| Compound | Symmetry | Case | Theory | Remark | Result |
|---|---|---|---|---|---|
| NH2NH on CH3-precovered Ru(0001) (5.9 CH3/nm²) | - | surface cell area 1.02 nm² | rev-vdW-DF2 | this method missed its lab check on clean surfaces | formation energy ΔE_f with respect to gaseous NH3 and H2 0.60 eV; ΔE_ads relative to the clean surface (positive = weaker adsorption) 0.56 eV |
| SiH2 adsorbed on the Ir (100) facet | - | - | rev-vdW-DF2 | this method missed its lab check | formation energy ΔE_f with respect to gaseous SiH4 and H2 -1.90 eV |
| CH3C(O)2CHC(CH)O adsorbed on the Rh (100) facet | - | - | optB88-vdW//rev-vdW-DF2 | the same calculation in rev-vdW-DF2 missed its lab check | ΔE_form with CH4, H2O and H2 gases as the energy reference 5.20 eV |
| an N vacancy near the interface of Si3N4 on Si(111) | - | 5.4 Å into the amorphous Si3N4 from interface 1, at a site bonded to 3 Si, Fermi level at the VBM of Si, against N2 molecules | HISS | one site in one model; not checked against measurements | E_form(q = +1) 2.91 eV; E_form(q = 0) 4.37 eV |
| V_C near the SiO2/4H-SiC(11-20) interface | - | 0.7 Å into the 4H-SiC from interface 1, at a site bonded to 4 Si, Fermi level at the VBM of 4H-SiC, against graphite | HSE06 | one site in one model; the defect moves or rebonds away from this site; includes a wider rearrangement of the stack; not checked against measurements | E_form(q = 0) 2.44 eV |
| Ni(CH3C(O)CHC(CH2)O) adsorbed on Al-terminated Ni2Al3(10-11) | - | - | r2SCAN+rVV10//rev-vdW-DF2 | the same calculation in rev-vdW-DF2 missed its lab check | formation energy ΔE_f with respect to solid nickel and gaseous CH4, H2O and H2 3.11 eV |
| CH3C(C)C(CH)CH3 adsorbed on RuAl(110) exposing both Al and Ru atoms | - | - | optB88-vdW//rev-vdW-DF2 | the same calculation in rev-vdW-DF2 missed its lab check | formation energy ΔE_f with respect to gaseous CH4 and H2 4.87 eV |
| Al(CH3)3F/D0_23-ZrAl3(110) (Al-terminated) | - | - | rev-vdW-DF2 | this method missed its lab check | formation energy ΔE_f with respect to solid aluminum and gaseous CH4, HF and H2 -0.85 eV |
| CH2 on N(CH3)2-precovered Mo(110) (4.5 N(CH3)2/nm²) | - | surface cell area 1.12 nm² | rev-vdW-DF2 | this method missed its lab check on clean surfaces; the layer rearranges into a higher form than its reference, and a lower one may exist | formation energy ΔE_f with respect to gaseous CH4 and H2 0.52 eV; ΔE_ads relative to the clean surface (positive = weaker adsorption) 0.28 eV |
| O vacancy in the near-interface region of SiO2 on polar-face Al0.25Ga0.75N | - | 1.0 Å into the amorphous SiO2 from interface 1, the metal face, (0001), of Al0.25Ga0.75N against SiO2, at a site bonded to 1 Al + 1 Si, Fermi level at the VBM of Al0.25Ga0.75N, against O2 molecules | r2SCAN | one site in one model; not checked against measurements | E_form(q = +1) 4.53 eV; E_form(q = 0) 5.90 eV; E_form(q = -2) 12.60 eV |
| Ge_Si near the SiO2/Si3N4 interface | - | 0.9 Å into the amorphous SiO2 from interface 2, at a site bonded to 1 N + 3 O, Fermi level at the VBM of amorphous Si3N4, against Ge and Si | HSE06 | one site in one model; not checked against measurements | E_form(q = 0) 3.30 eV; E_form(q = -1) 6.64 eV; E_form(q = -2) 9.72 eV |
| O vacancy near the interface of ZrO2/SiO2 on the Si(001) substrate | - | 2.8 Å into the amorphous ZrO2 from interface 3, the second interface of SiO2 with ZrO2, at a site bonded to 4 Zr, Fermi level at the VBM of Si, against O2 molecules | HISS | one site in one model; the defect moves or rebonds away from this site; a lower structure may be missing; not checked against measurements | E_form(q = +2) 4.59 eV |
| CH3NC(CH2)N adsorbed on Al/Cu-terminated θ-CuAl2(101) | - | - | optB88-vdW//rev-vdW-DF2 | the same calculation in rev-vdW-DF2 missed its lab check | ΔE_form with CH4, NH3 and H2 gases as the energy reference 2.42 eV |
| interstitial O2 molecule in a-InGaO with In:Ga = 1:5 | - | for E_F at the CB minimum and a reservoir of O2 gas, at the edge of a void where it settles at charge 0 as triplet O2 with a 2.55 Å O–In bond, the remaining O having zero metal coordination | HSE06 (relaxed in HSE06) | a learned potential made the glass; not checked against measurements, and a related check on crystals missed; without dispersion; one site in one model; includes a lasting rearrangement of the glass | E_form, charge state 0 1.49 eV |
| F_O defect in a-In-Ga-Zn-O with a cation ratio of In:Ga:Zn = 2:2:1 | - | O site, pre-defect bonds 1.98/1.99 Å to Zn and 2.13/2.33 Å to In, E_F = E_C, vs. ½F2 and ½O2 | DD-PBE0 | a learned potential made the glass; not checked against measurements; one site in one model; includes a lasting rearrangement of the glass | E_form, charge state +1 -0.40 eV |
| SiIOCH3 on Si-terminated HfSi(210) (b < c < a setting) | - | - | RPBE//rev-vdW-DF2 | the same calculation in rev-vdW-DF2 missed its lab check | ΔE_form against gas-phase CH4, H2O, SiH4, HI and H2 -0.50 eV |
| atomic H adsorbate on Si-terminated Mo3Si(110) with a preadsorbed H density of 14.8 per nm² | - | surface cell area 1.35 nm² | RPBE//rev-vdW-DF2 | the same calculation in rev-vdW-DF2 missed its lab check on clean surfaces | formation energy E_f with respect to gaseous H2 -0.10 eV; ΔE_ads relative to the clean surface (positive = weaker adsorption) -0.17 eV |
| zinc on the silicon site near the interface of a-SiO2 on a-InGaZnO4 | - | 2.1 Å into the amorphous SiO2 from interface 2, at a site bonded to 4 O, Fermi level at the VBM of amorphous InGaZnO4, against hcp Zn and Si | r2SCAN | one site in one model; includes a wider rearrangement of the stack; not converged with the cell's size; not checked against measurements | E_form(q = +1) 9.04 eV; E_form(q = 0) 7.47 eV; E_form(q = -1) 8.28 eV; E_form(q = -2) 9.35 eV |
| Ni(CO)3* on Al/Ni-terminated NiAl(110) precovered with 12.8 Al*/nm² | - | surface cell area 0.94 nm² | optB88-vdW//rev-vdW-DF2 | the same calculation in rev-vdW-DF2 missed its lab check on clean surfaces; the surface itself rearranges | formation energy ΔE_f with respect to solid nickel and gaseous CH4, H2O and H2 4.65 eV; ΔE_ads relative to the clean surface (positive = weaker adsorption) 0.35 eV |
| SiHCl2 adsorbate on a tetragonal MoSi2(112) slab with Si termination and a pre-existing I adlayer of 5.6 atoms nm⁻² | - | surface cell area 1.24 nm² | rev-vdW-DF2 | this method missed its lab check on clean surfaces; the surface itself rearranges; the layer rearranges into a higher form than its reference, and a lower one may exist; the search may have missed a lower arrangement of the layer | ΔE_form with HCl, SiH4 and H2 gases as the energy reference -1.55 eV |
| orthorhombic TiSi | No. 62 | neutral Ti vacancy | optB86b-vdW on r2SCAN geometries | not checked against measurements | formation energy relative to bulk Ti 3.26 eV |
| Rh(PF3) on the Si-terminated RhSi(011) surface (MnP type, axes b < a < c) with a precoverage of 12.6 Si per nm² | - | surface cell area 1.58 nm² | r2SCAN+rVV10//rev-vdW-DF2 | the same calculation in rev-vdW-DF2 missed its lab check on clean surfaces; the search may have missed a lower arrangement of the layer | formation energy ΔE_f with respect to solid rhodium and gaseous HF, PH3 and H2 -4.31 eV; ΔE_ads relative to the clean surface (positive = weaker adsorption) -1.47 eV |
| tmm adsorbed on Hf/N-terminated HfN(100) | - | tmm: trimethylenemethane | r2SCAN+rVV10//rev-vdW-DF2 | the same calculation in rev-vdW-DF2 missed its lab check | formation energy ΔE_f with respect to gaseous CH4 and H2 2.32 eV |
| adsorbed SiCl3 on the Ni-terminated δ-phase Ni2Si(100) slab (lattice parameters b < a < c) with a preadsorbed PF3 coverage of 1.9 nm⁻² | - | surface cell area 1.05 nm² | optB88-vdW//rev-vdW-DF2 | the same calculation in rev-vdW-DF2 missed its lab check on clean surfaces | ΔE_form with HCl, SiH4 and H2 gases as the energy reference -4.13 eV; ΔE_ads relative to the clean surface (positive = weaker adsorption) -0.10 eV |
| F interstitial defect in a low-density amorphous InGaZnO4 network (4.75 g cm⁻³) | - | site where it relaxes to a fluoride ion in the -1 charge state, F coordinated to Zn (1.93 Å) and In (2.25 Å), Fermi level at the CBM, relative to ½F2 | HSE06 (relaxed in HSE06) | a learned potential made the glass; not checked against measurements; one site in one model | E_form, charge state -1 -3.78 eV |
| O_i defect in amorphous In-Ga-Zn oxide, cation ratio In:Ga:Zn = 2:1:1 | - | at a site where it rests at charge 0 as a peroxide ion, with O bonded to In at 2.18 Å, Ga at 2.19 Å, In at 2.24 Å, and O bonded to In at 2.11 Å, Fermi level at the conduction band minimum, against ½O2 | HSE06 (relaxed in HSE06) | a learned potential made the glass; not checked against measurements, and a related check on crystals missed; one site in one model; a lower form of another sort isn't counted | E_form, charge state -1 0.72 eV |
| chlorine incorporated in place of oxygen in an amorphous In-Zn-O network (In-to-Zn ratio of 1 to 3) | - | n-type limit (E_F at the CBM), ½Cl2 and ½O2 reservoirs, O site with pre-defect bonds Zn–O 1.97, 1.99, 2.06 Å and In–O 2.22 Å | DD-PBE0 | a learned potential made the glass; not checked against measurements; one site in one model | E_form, charge state +1 1.40 eV |
| near-interface V_Ge in a SiO2/Si0.5Ge0.5(001) stack (Si0.5Ge0.5 strained to the Si lattice) | - | 9.0 Å into the Si0.5Ge0.5 from interface 2, site bonded to 2 Ge + 2 Si, E_F at the Si0.5Ge0.5 VBM, vs. Ge | r2SCAN | one site in one model; the defect moves or rebonds away from this site; not checked against measurements | E_form(q = -3) 4.27 eV |
| CHCCHCHCHC adsorbed on Ni/Si-terminated NiSi(010) (axes b < a < c) | - | - | rev-vdW-DF2 | this method missed its lab check; the surface itself rearranges | formation energy ΔE_f with respect to gaseous CH4 and H2 6.01 eV |
| an O vacancy near the interface of Hf0.5Zr0.5O2/SiO2 on Si(001) | - | 3.6 Å into the amorphous Hf0.5Zr0.5O2 from interface 2, the first interface of SiO2 with Hf0.5Zr0.5O2, at a site bonded to 1 Hf + 3 Zr, Fermi level at the VBM of Si, against O2 molecules | HISS | one site in one model; not checked against measurements | E_form(q = 0) 5.46 eV |